Relaxed structures from a DFT study of Cu substituting for Al at the coincidence interface of NiAl(110) with Si-terminated 3C-SiC(111)

They can include metastable forms and reference structures, such as a clean host or a free molecule. Learned potentials proposed many of the starting structures, and made any amorphous part.

A slab (Al59C56CuNi60Si56, net moment 1.9 μB), relaxed in r2SCAN with the first 48 atoms held:
232
Lattice="0 8.0993 0 -14.3177 0 0 0 0 33.24" pbc="T T F"
Si -14.271 0.016 14.029
Si -2.995 0.574 14.04
Si -0.983 2.911 14
Si -4.018 3.498 13.998
Si -13.252 5.197 14.044
Si -1.98 5.768 14.022
Si -5.034 6.35 14.031
Si -8.126 6.944 14.022
Si -6.059 1.154 14.105
Si -9.154 1.729 14.142
Si -12.248 2.318 14.051
Si -7.07 4.089 14.058
Si -10.185 4.643 14.057
Si -11.228 7.547 14.056
C -2.678 2.324 14.635
C -5.705 2.917 14.592
C -0.622 4.632 14.622
C -3.672 5.217 14.618
C -12.92 6.954 14.571
C -1.64 7.537 14.625
C -4.682 0.003 14.721
C -10.888 1.192 14.744
C -13.958 1.771 14.692
C -8.787 3.513 14.713
C -11.867 4.051 14.686
C -6.752 5.821 14.674
C -9.829 6.373 14.699
C -7.776 0.564 14.789
Al -10.721 2.905 16.445
Ni -0.546 0.825 16.458
Ni -3.714 1.017 16.47
Al -13.605 2.851 16.503
Al -2.242 3.004 16.506
Al -5.167 3.062 16.527
Ni -9.293 4.966 16.465
Al -13.447 6.874 16.506
Al -2.092 6.977 16.52
Al -7.948 3.015 16.563
Ni -12.108 4.766 16.646
Ni -0.666 4.854 16.634
Ni -3.642 5.084 16.633
Ni -6.503 5.178 16.638
Al -10.624 6.894 16.598
Al -7.863 7.052 16.592
Al -5.022 7.127 16.579
Ni -11.882 0.852 16.651
Ni -6.678 0.978 16.685
Ni -9.283 0.918 16.761
Si -3.041 0.544 6.502
Si -6.114 1.131 6.515
Si -9.177 1.706 6.527
Si -12.236 2.282 6.518
Si -0.994 2.859 6.505
Si -4.072 3.437 6.508
Si -7.138 4.016 6.524
Si -10.189 4.599 6.529
Si -13.256 5.173 6.512
Si -2.015 5.748 6.5
Si -5.09 6.333 6.505
Si -8.151 6.919 6.52
Si -11.214 7.49 6.52
Si -14.284 8.065 6.506
C -7.808 0.56 7.126
C -10.873 1.133 7.127
C -13.941 1.711 7.104
C -2.697 2.289 7.098
C -5.767 2.871 7.121
C -8.83 3.446 7.137
C -11.888 4.026 7.122
C -0.642 4.604 7.099
C -3.718 5.184 7.096
C -6.787 5.763 7.113
C -9.846 6.345 7.125
C -12.914 6.919 7.111
C -1.669 7.493 7.096
C -4.743 8.077 7.102
Si -7.803 0.567 9.029
Si -10.869 1.142 9.028
Si -13.94 1.717 9.008
Si -2.695 2.296 9.002
Si -5.763 2.877 9.024
Si -8.824 3.453 9.039
Si -11.887 4.032 9.026
Si -0.64 4.612 9.002
Si -3.713 5.192 9.001
Si -6.781 5.771 9.016
Si -9.844 6.352 9.028
Si -12.912 6.925 9.014
Si -1.666 7.501 9.001
Si -4.737 8.083 9.007
C -12.57 0.569 9.635
C -1.327 1.146 9.613
C -4.396 1.723 9.628
C -13.591 3.458 9.622
C -2.342 4.042 9.605
C -5.413 4.624 9.626
C -8.478 5.201 9.643
C -11.542 5.779 9.639
C -0.294 6.355 9.62
C -3.367 6.934 9.616
C -6.435 7.514 9.634
C -7.459 2.304 9.662
C -10.522 2.88 9.66
C -9.5 8.096 9.651
Si -9.499 0.006 11.547
Si -12.573 0.575 11.53
Si -1.327 1.154 11.507
Si -4.392 1.73 11.529
Si -13.593 3.471 11.516
Si -2.339 4.053 11.497
Si -5.405 4.628 11.521
Si -8.472 5.2 11.537
Si -11.544 5.78 11.538
Si -0.29 6.361 11.52
Si -3.358 6.942 11.515
Si -6.424 7.523 11.53
Si -7.451 2.308 11.568
Si -10.519 2.886 11.562
C -14.276 0.018 12.13
C -3.024 0.584 12.138
C -0.978 2.897 12.112
C -4.032 3.479 12.106
C -13.238 5.202 12.133
C -1.99 5.793 12.117
C -5.059 6.376 12.136
C -8.129 6.953 12.148
C -6.089 1.149 12.181
C -9.153 1.736 12.216
C -12.23 2.316 12.159
C -7.105 4.06 12.155
C -10.169 4.632 12.163
C -11.192 7.531 12.16
Al -2.141 0.929 18.433
Ni -0.651 6.976 18.45
Al -13.555 0.882 18.5
Al -5.041 0.974 18.535
Ni -0.726 2.917 18.514
Ni -6.505 3.007 18.519
Ni -3.637 2.978 18.471
Al -2.143 4.975 18.549
Ni -12.105 6.945 18.514
Ni -3.557 7.025 18.527
Ni -12.136 2.878 18.555
Ni -9.332 2.939 18.552
Al -13.569 4.925 18.569
Al -10.701 4.938 18.574
Al -7.903 4.996 18.582
Al -5.036 5.018 18.58
Ni -9.277 7.007 18.615
Ni -6.455 7.057 18.615
Al -10.705 0.9 18.678
Al -7.894 0.952 18.699
Ni -3.56 0.918 20.499
Ni -0.716 0.935 20.486
Al -2.154 2.942 20.546
Al -2.123 7.006 20.547
Ni -12.183 0.935 20.606
Ni -6.42 0.911 20.625
Al -13.605 2.94 20.571
Al -10.736 2.95 20.617
Al -7.872 2.96 20.615
Al -5.011 2.951 20.568
Ni -12.17 4.965 20.58
Ni -9.307 4.978 20.591
Ni -6.437 4.985 20.589
Ni -3.564 4.973 20.58
Ni -0.711 4.97 20.575
Al -13.594 6.997 20.559
Al -10.743 6.988 20.622
Al -7.867 6.997 20.648
Al -4.986 7.007 20.595
Ni -9.307 0.921 20.696
Al -13.624 0.924 22.588
Al -10.761 0.925 22.644
Al -7.851 0.924 22.643
Al -4.974 0.924 22.597
Al -2.137 0.924 22.553
Ni -9.308 2.938 22.647
Ni -6.413 2.941 22.634
Ni -12.186 2.952 22.642
Ni -3.565 2.957 22.615
Ni -0.716 2.955 22.62
Al -13.603 4.977 22.605
Al -10.739 4.975 22.62
Al -7.867 4.97 22.619
Al -4.998 4.969 22.6
Al -2.138 4.974 22.596
Ni -12.189 7.008 22.635
Ni -3.562 6.989 22.63
Ni -0.714 6.992 22.606
Ni -9.311 7.009 22.664
Ni -6.409 6.993 22.66
Ni -12.192 0.926 24.635
Ni -9.308 0.922 24.638
Ni -6.41 0.92 24.614
Ni -3.555 0.923 24.587
Ni -0.72 0.925 24.6
Al -7.862 2.944 24.642
Al -2.141 2.942 24.628
Al -13.611 2.95 24.649
Ni -12.179 4.968 24.624
Ni -9.293 4.974 24.628
Ni -6.437 4.979 24.603
Ni -3.551 4.976 24.6
Ni -0.725 4.967 24.631
Al -13.61 6.994 24.644
Al -2.132 7.003 24.629
Al -10.741 2.952 24.657
Al -4.993 2.96 24.661
Al -10.747 6.993 24.659
Al -7.866 7.004 24.654
Al -4.987 6.987 24.676
Ni -6.454 2.927 26.548
Ni -3.538 2.927 26.546
Ni -12.178 2.945 26.563
Ni -9.293 2.95 26.556
Ni -0.726 2.956 26.558
Cu -4.996 4.976 26.631
Ni -12.18 6.997 26.562
Ni -9.301 6.997 26.562
Ni -6.455 7.026 26.557
Ni -3.526 7.024 26.552
Ni -0.72 6.99 26.556
Al -13.615 0.924 26.748
Al -10.739 0.924 26.748
Al -7.86 0.926 26.743
Al -4.989 0.925 26.725
Al -2.14 0.926 26.742
Al -13.606 4.972 26.743
Al -10.731 4.972 26.741
Al -7.818 4.973 26.74
Al -2.191 4.973 26.744

A slab (Al59C56CuNi60Si56, net moment 1.1 μB), relaxed in r2SCAN with the first 48 atoms held:
232
Lattice="0 8.0993 0 -14.3177 0 0 0 0 33.24" pbc="T T F"
Si -14.271 0.016 14.029
Si -2.995 0.574 14.04
Si -0.983 2.911 14
Si -4.018 3.498 13.998
Si -13.252 5.197 14.044
Si -1.98 5.768 14.022
Si -5.034 6.35 14.031
Si -8.126 6.944 14.022
Si -6.059 1.154 14.105
Si -9.154 1.729 14.142
Si -12.248 2.318 14.051
Si -7.07 4.089 14.058
Si -10.185 4.643 14.057
Si -11.228 7.547 14.056
C -2.678 2.324 14.635
C -5.705 2.917 14.592
C -0.622 4.632 14.622
C -3.672 5.217 14.618
C -12.92 6.954 14.571
C -1.64 7.537 14.625
C -4.682 0.003 14.721
C -10.888 1.192 14.744
C -13.958 1.771 14.692
C -8.787 3.513 14.713
C -11.867 4.051 14.686
C -6.752 5.821 14.674
C -9.829 6.373 14.699
C -7.776 0.564 14.789
Al -10.721 2.905 16.445
Ni -0.546 0.825 16.458
Ni -3.714 1.017 16.47
Al -13.605 2.851 16.503
Al -2.242 3.004 16.506
Al -5.167 3.062 16.527
Ni -9.293 4.966 16.465
Al -13.447 6.874 16.506
Al -2.092 6.977 16.52
Al -7.948 3.015 16.563
Ni -12.108 4.766 16.646
Ni -0.666 4.854 16.634
Ni -3.642 5.084 16.633
Ni -6.503 5.178 16.638
Al -10.624 6.894 16.598
Al -7.863 7.052 16.592
Al -5.022 7.127 16.579
Ni -11.882 0.852 16.651
Ni -6.678 0.978 16.685
Ni -9.283 0.918 16.761
Cu -3.73 5.189 4.803
Si -3.046 0.543 6.494
Si -6.098 1.126 6.511
Si -9.175 1.707 6.521
Si -12.24 2.281 6.511
Si -1.003 2.861 6.48
Si -4.055 3.523 6.496
Si -7.13 4.017 6.505
Si -10.191 4.6 6.521
Si -13.27 5.174 6.512
Si -2.106 5.725 6.496
Si -5.021 6.278 6.497
Si -8.141 6.917 6.52
Si -11.212 7.489 6.512
Si -14.293 8.059 6.51
C -7.8 0.563 7.115
C -10.873 1.134 7.12
C -13.949 1.71 7.092
C -2.712 2.3 7.064
C -5.75 2.878 7.092
C -8.828 3.448 7.126
C -11.895 4.027 7.113
C -0.669 4.614 7.066
C -6.763 5.765 7.083
C -9.842 6.345 7.119
C -12.916 6.918 7.104
C -1.68 7.479 7.072
C -4.738 8.057 7.084
C -3.72 5.182 7.305
Si -7.799 0.567 9.021
Si -10.869 1.142 9.023
Si -13.944 1.718 8.997
Si -2.7 2.302 8.987
Si -5.757 2.882 9.013
Si -8.823 3.455 9.029
Si -11.889 4.033 9.019
Si -0.651 4.614 8.989
Si -6.771 5.771 9.005
Si -9.843 6.352 9.022
Si -12.913 6.925 9.01
Si -1.672 7.495 8.993
Si -4.733 8.076 9.001
Si -3.714 5.19 9.108
C -12.572 0.571 9.628
C -1.331 1.146 9.597
C -4.396 1.723 9.616
C -13.596 3.461 9.61
C -2.331 4.029 9.637
C -8.474 5.203 9.632
C -11.542 5.779 9.634
C -0.296 6.354 9.613
C -6.433 7.513 9.627
C -9.499 8.097 9.645
C -7.457 2.305 9.65
C -10.522 2.882 9.653
C -5.428 4.618 9.659
C -3.364 6.948 9.652
Si -9.499 0.006 11.543
Si -12.574 0.576 11.526
Si -1.328 1.154 11.501
Si -4.392 1.731 11.524
Si -13.593 3.471 11.51
Si -2.331 4.045 11.513
Si -5.417 4.624 11.538
Si -8.472 5.201 11.532
Si -11.544 5.78 11.534
Si -0.291 6.36 11.517
Si -3.356 6.952 11.532
Si -6.424 7.522 11.527
Si -7.451 2.308 11.562
Si -10.518 2.887 11.557
C -14.277 0.017 12.126
C -3.023 0.591 12.144
C -0.972 2.891 12.118
C -4.033 3.478 12.11
C -13.239 5.202 12.13
C -1.988 5.792 12.122
C -5.061 6.377 12.141
C -8.129 6.953 12.146
C -6.089 1.149 12.177
C -9.153 1.736 12.212
C -12.23 2.317 12.155
C -7.113 4.058 12.162
C -10.169 4.633 12.159
C -11.193 7.531 12.158
Al -2.144 0.928 18.433
Ni -0.653 6.976 18.449
Al -13.556 0.882 18.499
Al -5.041 0.974 18.535
Ni -0.729 2.916 18.512
Ni -6.502 3.007 18.52
Ni -3.639 2.979 18.471
Ni -12.105 6.943 18.514
Ni -3.56 7.025 18.527
Ni -12.135 2.878 18.554
Ni -9.328 2.938 18.551
Al -13.573 4.925 18.568
Al -10.697 4.938 18.573
Al -7.898 4.996 18.586
Al -5.035 5.017 18.585
Al -2.147 4.975 18.552
Ni -9.273 7.007 18.613
Ni -6.451 7.056 18.615
Al -10.704 0.899 18.677
Al -7.891 0.951 18.698
Ni -3.565 0.917 20.498
Ni -0.721 0.934 20.484
Al -2.159 2.942 20.547
Al -2.128 7.005 20.548
Ni -12.183 0.934 20.602
Ni -6.415 0.91 20.625
Al -13.609 2.938 20.565
Al -10.732 2.949 20.611
Al -7.866 2.96 20.616
Al -5.01 2.952 20.572
Ni -12.169 4.964 20.572
Ni -9.3 4.978 20.594
Ni -6.431 4.984 20.605
Ni -3.568 4.973 20.598
Ni -0.719 4.969 20.578
Al -13.597 6.996 20.554
Al -10.74 6.988 20.617
Al -7.861 6.995 20.649
Al -4.985 7.005 20.6
Ni -9.301 0.92 20.692
Al -2.14 0.923 22.549
Al -13.628 0.924 22.581
Al -10.756 0.925 22.636
Al -7.848 0.923 22.639
Al -4.974 0.924 22.604
Ni -12.187 2.95 22.629
Ni -9.302 2.94 22.64
Ni -6.407 2.942 22.638
Ni -3.571 2.958 22.618
Ni -0.721 2.956 22.612
Al -13.603 4.976 22.592
Al -10.741 4.975 22.607
Al -7.849 4.97 22.638
Al -4.997 4.968 22.638
Al -2.153 4.972 22.616
Ni -12.189 7.009 22.622
Ni -3.567 6.986 22.636
Ni -0.72 6.99 22.599
Ni -9.306 7.006 22.656
Ni -6.402 6.99 22.665
Ni -12.191 0.925 24.622
Ni -9.303 0.922 24.634
Ni -6.417 0.92 24.611
Ni -3.548 0.922 24.582
Ni -0.724 0.924 24.596
Al -13.607 2.946 24.634
Al -10.744 2.949 24.641
Al -2.135 2.949 24.619
Al -7.868 2.951 24.633
Ni -12.179 4.967 24.609
Ni -9.314 4.973 24.606
Ni -0.706 4.967 24.611
Al -13.606 6.997 24.629
Al -10.75 6.996 24.643
Al -7.873 6.995 24.644
Al -2.126 6.996 24.62
Al -4.992 2.96 24.688
Ni -6.407 4.978 24.682
Ni -3.578 4.976 24.676
Al -4.987 6.985 24.704
Ni -9.317 2.945 26.548
Ni -6.52 2.92 26.54
Ni -3.473 2.919 26.536
Ni -6.523 7.034 26.547
Ni -3.46 7.033 26.543
Ni -0.696 6.995 26.549
Ni -12.177 2.944 26.551
Ni -0.702 2.951 26.552
Ni -12.178 6.999 26.55
Ni -9.324 7.003 26.555
Al -13.607 0.923 26.741
Al -10.746 0.924 26.741
Al -7.874 0.927 26.748
Al -4.988 0.925 26.7
Al -2.125 0.927 26.748
Al -13.592 4.972 26.735
Al -10.744 4.972 26.733
Al -7.892 4.974 26.719
Al -2.121 4.972 26.724

A slab (Al59C56CuNi60Si56, net moment 1 μB), relaxed in r2SCAN with the first 48 atoms held:
232
Lattice="0 8.0993 0 -14.3177 0 0 0 0 33.24" pbc="T T F"
Si -14.271 0.016 14.029
Si -2.995 0.574 14.04
Si -0.983 2.911 14
Si -4.018 3.498 13.998
Si -13.252 5.197 14.044
Si -1.98 5.768 14.022
Si -5.034 6.35 14.031
Si -8.126 6.944 14.022
Si -6.059 1.154 14.105
Si -9.154 1.729 14.142
Si -12.248 2.318 14.051
Si -7.07 4.089 14.058
Si -10.185 4.643 14.057
Si -11.228 7.547 14.056
C -2.678 2.324 14.635
C -5.705 2.917 14.592
C -0.622 4.632 14.622
C -3.672 5.217 14.618
C -12.92 6.954 14.571
C -1.64 7.537 14.625
C -4.682 0.003 14.721
C -10.888 1.192 14.744
C -13.958 1.771 14.692
C -8.787 3.513 14.713
C -11.867 4.051 14.686
C -6.752 5.821 14.674
C -9.829 6.373 14.699
C -7.776 0.564 14.789
Al -10.721 2.905 16.445
Ni -0.546 0.825 16.458
Ni -3.714 1.017 16.47
Al -13.605 2.851 16.503
Al -2.242 3.004 16.506
Al -5.167 3.062 16.527
Ni -9.293 4.966 16.465
Al -13.447 6.874 16.506
Al -2.092 6.977 16.52
Al -7.948 3.015 16.563
Ni -12.108 4.766 16.646
Ni -0.666 4.854 16.634
Ni -3.642 5.084 16.633
Ni -6.503 5.178 16.638
Al -10.624 6.894 16.598
Al -7.863 7.052 16.592
Al -5.022 7.127 16.579
Ni -11.882 0.852 16.651
Ni -6.678 0.978 16.685
Ni -9.283 0.918 16.761
Cu -9.536 8.085 4.79
Si -3.042 0.547 6.498
Si -6.135 1.125 6.538
Si -9.192 1.641 6.502
Si -12.221 2.267 6.545
Si -0.99 2.861 6.502
Si -4.073 3.438 6.504
Si -7.147 4.015 6.502
Si -10.19 4.606 6.548
Si -13.248 5.171 6.503
Si -2.015 5.75 6.493
Si -5.093 6.339 6.491
Si -8.211 6.962 6.49
Si -11.145 7.519 6.491
Si -14.279 8.069 6.495
C -13.939 1.712 7.103
C -2.696 2.293 7.095
C -5.772 2.875 7.111
C -8.837 3.417 7.09
C -11.889 4.022 7.121
C -0.638 4.608 7.092
C -3.721 5.187 7.089
C -6.813 5.782 7.054
C -12.882 6.93 7.055
C -1.666 7.496 7.089
C -4.744 8.08 7.098
C -7.802 0.562 7.188
C -10.878 1.14 7.203
C -9.852 6.327 7.186
Si -13.939 1.716 9.009
Si -2.695 2.298 8.999
Si -5.766 2.878 9.018
Si -8.826 3.443 9.021
Si -11.886 4.032 9.029
Si -0.638 4.614 8.995
Si -3.714 5.194 8.993
Si -6.79 5.779 8.988
Si -12.899 6.93 8.992
Si -1.664 7.503 8.994
Si -4.738 8.084 9.005
Si -7.801 0.565 9.057
Si -10.869 1.142 9.064
Si -9.845 6.347 9.055
C -12.574 0.567 9.643
C -1.327 1.147 9.61
C -4.397 1.726 9.624
C -13.592 3.458 9.621
C -2.342 4.045 9.6
C -5.419 4.629 9.609
C -8.474 5.191 9.636
C -11.547 5.778 9.645
C -0.285 6.359 9.604
C -3.366 6.936 9.612
C -6.432 7.508 9.638
C -7.46 2.307 9.667
C -10.52 2.885 9.67
C -9.5 8.093 9.678
Si -12.577 0.573 11.534
Si -1.329 1.154 11.506
Si -4.393 1.731 11.526
Si -13.593 3.47 11.516
Si -2.34 4.055 11.494
Si -5.408 4.631 11.513
Si -8.468 5.196 11.534
Si -11.548 5.781 11.541
Si -0.287 6.363 11.512
Si -3.357 6.942 11.512
Si -6.422 7.518 11.532
Si -9.498 0.004 11.56
Si -7.451 2.311 11.57
Si -10.516 2.89 11.566
C -14.279 0.018 12.132
C -3.025 0.584 12.136
C -0.98 2.897 12.111
C -4.034 3.481 12.102
C -13.24 5.202 12.134
C -1.987 5.794 12.112
C -5.056 6.375 12.136
C -6.09 1.148 12.18
C -9.152 1.738 12.221
C -12.23 2.316 12.159
C -7.103 4.061 12.156
C -10.168 4.635 12.164
C -8.127 6.949 12.15
C -11.194 7.53 12.166
Al -2.143 0.928 18.433
Ni -0.652 6.976 18.449
Al -13.556 0.882 18.499
Al -5.041 0.974 18.535
Ni -0.729 2.916 18.512
Ni -6.503 3.007 18.52
Ni -3.638 2.979 18.471
Ni -12.105 6.943 18.514
Ni -3.559 7.024 18.527
Ni -12.136 2.878 18.555
Ni -9.329 2.938 18.551
Al -13.573 4.924 18.569
Al -10.698 4.937 18.573
Al -7.898 4.996 18.586
Al -5.035 5.017 18.585
Al -2.147 4.975 18.552
Ni -9.273 7.007 18.614
Ni -6.452 7.056 18.616
Al -10.704 0.899 18.677
Al -7.891 0.951 18.698
Ni -3.564 0.917 20.498
Ni -0.72 0.933 20.484
Al -2.159 2.941 20.547
Al -2.127 7.005 20.548
Ni -12.183 0.934 20.603
Ni -6.415 0.91 20.624
Al -13.609 2.938 20.566
Al -10.733 2.949 20.612
Al -7.867 2.959 20.616
Al -5.01 2.951 20.572
Ni -12.169 4.963 20.573
Ni -9.3 4.977 20.594
Ni -6.432 4.983 20.605
Ni -3.567 4.972 20.597
Ni -0.719 4.968 20.578
Al -13.597 6.996 20.555
Al -10.74 6.987 20.618
Al -7.862 6.994 20.649
Al -4.985 7.005 20.6
Ni -9.302 0.919 20.693
Al -2.14 0.922 22.549
Al -13.627 0.923 22.582
Al -10.756 0.924 22.637
Al -7.848 0.923 22.64
Al -4.974 0.923 22.603
Ni -12.186 2.949 22.631
Ni -9.302 2.939 22.641
Ni -6.407 2.942 22.637
Ni -3.57 2.957 22.618
Ni -0.721 2.956 22.613
Al -13.603 4.976 22.593
Al -10.74 4.974 22.608
Al -7.85 4.969 22.638
Al -4.997 4.968 22.637
Al -2.153 4.972 22.616
Ni -12.189 7.009 22.624
Ni -3.567 6.985 22.635
Ni -0.72 6.989 22.6
Ni -9.305 7.006 22.658
Ni -6.403 6.99 22.664
Ni -12.191 0.924 24.624
Ni -9.301 0.92 24.635
Ni -6.416 0.919 24.61
Ni -3.549 0.921 24.581
Ni -0.725 0.923 24.597
Al -13.607 2.945 24.635
Al -10.744 2.947 24.643
Al -7.867 2.95 24.635
Al -2.136 2.947 24.62
Ni -12.179 4.965 24.611
Ni -9.312 4.972 24.608
Ni -0.707 4.965 24.612
Al -13.606 6.995 24.63
Al -10.75 6.995 24.644
Al -7.871 6.994 24.645
Al -2.127 6.994 24.622
Al -4.992 2.958 24.686
Ni -6.406 4.977 24.681
Ni -3.577 4.974 24.675
Al -4.987 6.984 24.701
Ni -9.316 2.944 26.55
Ni -6.514 2.918 26.54
Ni -3.479 2.917 26.536
Ni -6.516 7.032 26.547
Ni -3.465 7.03 26.543
Ni -12.177 2.941 26.552
Ni -0.703 2.948 26.552
Ni -12.178 6.997 26.552
Ni -9.322 7 26.556
Ni -0.697 6.993 26.55
Al -13.608 0.921 26.742
Al -10.745 0.922 26.742
Al -7.872 0.925 26.748
Al -4.988 0.923 26.701
Al -2.127 0.925 26.747
Al -13.592 4.97 26.736
Al -10.743 4.97 26.734
Al -7.89 4.972 26.719
Al -2.124 4.97 26.724

A slab (Al59C56CuNi60Si56, net moment 13.5 μB), relaxed in r2SCAN with the first 48 atoms held:
232
Lattice="0 8.0993 0 -14.3177 0 0 0 0 33.24" pbc="T T F"
Si -14.271 0.016 14.029
Si -2.995 0.574 14.04
Si -0.983 2.911 14
Si -4.018 3.498 13.998
Si -13.252 5.197 14.044
Si -1.98 5.768 14.022
Si -5.034 6.35 14.031
Si -8.126 6.944 14.022
Si -6.059 1.154 14.105
Si -9.154 1.729 14.142
Si -12.248 2.318 14.051
Si -7.07 4.089 14.058
Si -10.185 4.643 14.057
Si -11.228 7.547 14.056
C -2.678 2.324 14.635
C -5.705 2.917 14.592
C -0.622 4.632 14.622
C -3.672 5.217 14.618
C -12.92 6.954 14.571
C -1.64 7.537 14.625
C -4.682 0.003 14.721
C -10.888 1.192 14.744
C -13.958 1.771 14.692
C -8.787 3.513 14.713
C -11.867 4.051 14.686
C -6.752 5.821 14.674
C -9.829 6.373 14.699
C -7.776 0.564 14.789
Al -10.721 2.905 16.445
Ni -0.546 0.825 16.458
Ni -3.714 1.017 16.47
Al -13.605 2.851 16.503
Al -2.242 3.004 16.506
Al -5.167 3.062 16.527
Ni -9.293 4.966 16.465
Al -13.447 6.874 16.506
Al -2.092 6.977 16.52
Al -7.948 3.015 16.563
Ni -12.108 4.766 16.646
Ni -0.666 4.854 16.634
Ni -3.642 5.084 16.633
Ni -6.503 5.178 16.638
Al -10.624 6.894 16.598
Al -7.863 7.052 16.592
Al -5.022 7.127 16.579
Ni -11.882 0.852 16.651
Ni -6.678 0.978 16.685
Ni -9.283 0.918 16.761
Si -3.042 0.544 6.5
Si -6.113 1.128 6.512
Si -9.175 1.709 6.521
Si -12.237 2.284 6.515
Si -0.993 2.858 6.503
Si -4.07 3.438 6.506
Si -7.135 4.019 6.519
Si -10.192 4.599 6.524
Si -13.256 5.174 6.51
Si -2.016 5.751 6.498
Si -5.09 6.333 6.503
Si -8.154 6.917 6.517
Si -11.215 7.493 6.516
Si -14.284 8.065 6.504
C -7.809 0.559 7.125
C -10.872 1.136 7.125
C -13.941 1.709 7.106
C -2.697 2.289 7.099
C -5.767 2.87 7.12
C -8.83 3.449 7.134
C -11.891 4.026 7.123
C -0.644 4.603 7.098
C -3.719 5.183 7.098
C -6.787 5.764 7.114
C -9.85 6.344 7.125
C -12.915 6.918 7.112
C -1.67 7.495 7.097
C -4.742 8.076 7.104
Si -7.803 0.566 9.028
Si -10.869 1.142 9.027
Si -13.94 1.716 9.009
Si -2.695 2.296 9.003
Si -5.763 2.876 9.024
Si -8.824 3.454 9.037
Si -11.888 4.032 9.027
Si -0.64 4.611 9.002
Si -3.714 5.191 9.002
Si -6.781 5.772 9.017
Si -9.845 6.351 9.027
Si -12.912 6.924 9.015
Si -1.666 7.501 9.002
Si -4.737 8.082 9.008
C -12.569 0.569 9.634
C -1.327 1.146 9.613
C -4.396 1.723 9.628
C -13.592 3.458 9.622
C -2.342 4.041 9.605
C -5.413 4.623 9.625
C -8.479 5.202 9.642
C -11.542 5.778 9.64
C -0.294 6.355 9.62
C -3.367 6.934 9.616
C -6.435 7.514 9.634
C -9.501 8.096 9.649
C -7.46 2.304 9.66
C -10.522 2.881 9.658
Si -9.499 0.006 11.547
Si -12.573 0.575 11.53
Si -1.327 1.154 11.508
Si -4.391 1.73 11.529
Si -13.593 3.47 11.517
Si -2.339 4.053 11.498
Si -5.405 4.628 11.521
Si -8.472 5.2 11.536
Si -11.544 5.78 11.538
Si -0.29 6.361 11.52
Si -3.358 6.941 11.515
Si -6.424 7.523 11.53
Si -7.451 2.308 11.567
Si -10.518 2.886 11.561
C -14.276 0.018 12.13
C -3.024 0.584 12.137
C -0.978 2.897 12.111
C -4.032 3.479 12.106
C -13.238 5.202 12.132
C -1.989 5.793 12.116
C -5.059 6.376 12.135
C -8.129 6.953 12.147
C -6.089 1.149 12.18
C -9.153 1.736 12.214
C -12.23 2.316 12.158
C -7.105 4.06 12.154
C -10.169 4.632 12.162
C -11.192 7.531 12.16
Al -2.141 0.928 18.432
Al -13.555 0.882 18.499
Al -5.043 0.973 18.537
Ni -9.334 2.941 18.544
Ni -0.725 2.917 18.514
Ni -6.506 3.007 18.513
Ni -3.638 2.977 18.471
Al -2.143 4.975 18.547
Ni -12.104 6.946 18.514
Ni -3.558 7.025 18.528
Ni -0.651 6.975 18.451
Ni -12.135 2.878 18.554
Al -13.569 4.925 18.568
Al -10.7 4.94 18.576
Al -7.903 4.997 18.583
Al -5.038 5.019 18.582
Ni -9.277 7.007 18.618
Ni -6.455 7.058 18.619
Al -10.704 0.899 18.68
Al -7.895 0.952 18.699
Ni -3.557 0.916 20.497
Ni -0.716 0.936 20.486
Al -2.154 2.942 20.546
Al -2.122 7.007 20.55
Ni -12.187 0.934 20.604
Ni -6.428 0.91 20.632
Al -13.606 2.94 20.571
Al -10.738 2.949 20.611
Al -7.875 2.96 20.604
Al -5.01 2.951 20.562
Ni -12.173 4.967 20.577
Ni -9.304 4.979 20.599
Ni -6.44 4.984 20.595
Ni -3.563 4.974 20.577
Ni -0.713 4.97 20.573
Al -13.595 6.997 20.561
Al -10.743 6.989 20.623
Al -4.987 7.008 20.598
Ni -9.3 0.919 20.704
Al -7.869 6.996 20.652
Al -13.625 0.924 22.591
Al -10.76 0.92 22.64
Al -4.974 0.919 22.595
Al -2.14 0.924 22.56
Ni -9.333 2.943 22.612
Ni -6.39 2.941 22.586
Ni -12.184 2.951 22.639
Ni -3.564 2.955 22.609
Ni -0.72 2.955 22.621
Al -7.867 4.94 22.642
Al -13.602 4.977 22.602
Al -10.743 4.982 22.613
Al -4.998 4.977 22.602
Al -2.14 4.974 22.598
Ni -12.191 7.01 22.636
Ni -3.557 6.991 22.63
Ni -0.718 6.992 22.613
Al -7.851 0.96 22.675
Ni -9.296 7.01 22.664
Ni -6.428 6.997 22.657
Ni -12.183 0.927 24.631
Ni -9.317 0.912 24.644
Ni -6.405 0.91 24.637
Ni -3.565 0.926 24.607
Ni -0.724 0.925 24.604
Al -13.608 2.947 24.646
Cu -7.856 2.948 24.583
Al -2.148 2.949 24.635
Al -10.716 2.95 24.636
Al -5.024 2.951 24.619
Ni -12.171 4.965 24.622
Ni -9.311 4.982 24.621
Ni -6.417 4.992 24.624
Ni -3.574 4.975 24.621
Ni -0.717 4.967 24.622
Al -13.607 6.996 24.645
Al -2.14 6.998 24.641
Al -10.739 6.994 24.656
Al -7.865 6.998 24.66
Al -4.998 6.999 24.654
Ni -12.162 2.944 26.548
Ni -9.302 2.944 26.525
Ni -6.419 2.949 26.529
Ni -3.587 2.951 26.54
Ni -0.722 2.949 26.554
Ni -12.173 6.997 26.562
Ni -9.301 7 26.567
Ni -6.433 7 26.57
Ni -3.566 6.997 26.562
Ni -0.715 6.995 26.557
Al -13.61 0.925 26.742
Al -7.862 0.941 26.707
Al -4.996 0.925 26.749
Al -2.144 0.926 26.738
Al -13.598 4.968 26.739
Al -10.731 4.969 26.744
Al -7.868 4.955 26.702
Al -5.007 4.972 26.747
Al -2.145 4.969 26.738
Al -10.737 0.925 26.751
